orthorhombic Si2CSn(100) (space group Fmm2), 16.5 Å thick layer by DFT-LDA => ionization energy 4.9 eV
cubic Pd3Sb2S2 (space group I2_13), neutral Sb vacancy, calculated in a cell of 28 atoms by rSCAN => density of states within about 0.4 eV of the Fermi energy 0.290 states/eV per atom
hexagonal Ti4AlC3 (space group P6_3/mmc), B on the C site (site 1 of 2), 5.56% B doping by r2SCAN meta-GGA => density of states within about 0.4 eV of the Fermi energy 0.275 states/eV per atom
tetragonal Ir5Rh4(100) (space group I4/mmm), 4.0 Å thick layer by r2SCAN+SOC (remark: doubtful: it includes the strain energy of another functional's geometry) => surface energy 2.7 J/m²
Y6PdIn2 (space group P-62m), neutral B interstitial, 27-atom cell by HSE06 hybrid DFT => density of states within about 0.4 eV of the Fermi energy 0.876 states/eV per atom
tetragonal Be2SnSiP4(100) (space group I-4), 13.1 Å thick layer by DFT-LDA (remark: doubtful: it includes the strain energy of another functional's geometry) => surface energy 1.3 J/m²
rhombohedral LiNaPb2Cl6 (space group R3) by DD-RSH-CAM => theoretical electronic band gap 5.7 eV
AgAu2Sn (space group Cmc21) by PET-OMat-S (machine-learned potential) (remark: doubtful: the cell and its end members may not have kept one structure) => excess enthalpy over a mechanical mixture of Cmcm Au3Sn and Cmcm Ag3Sn -10.48 meV atom⁻¹